Calculated properties

A Zn-on-In substitution (6-fold site) in In$_2$HfSe$_3$ [P2$_1$/m] (site fraction 1/8) was studied in rev-vdW-DF2 (remark: doubtful: it includes the strain energy of another functional's geometry), where its substitutional energy equals 0.93 eV.

Cu substituting for Ni in VNiP [P-62m] (1 in 9) was studied in HSE06, where its substitutional energy equals 1.27 eV.

Zr substituting for Hf (site 1 of 4) in TiHf4NbC6 [P3m1] (1 in 16) was studied in HSE06, where its substitutional energy equals 0.14 eV.

Within vdW-DF-cx, a Sr-on-Hf substitution (13-fold site) in Hf$_5$Te$_4$ [I4/m] (site fraction 1/15) (remark: doubtful: it includes the strain energy of another functional's geometry) is found to have a substitutional energy of 0.64 eV.